First-principles data

r²SCAN+U predicts that CuMnGa2O5 [C2/m] has a largest local moment of 3.98 Bohr magnetons, a magnetic polarization J of 0.00 T and an energy gain of the FM state over the most stable alternative spin configuration of -11 meV per magnetic atom.

DFT (r2SCAN) predicts that monoclinic Cl10Cu3Mn2 [C2/m] has a largest local moment of 4.17 Bohr magnetons, a magnetic polarization J of 0.26 T and an absolute spin polarisation at the Fermi level of 100 %.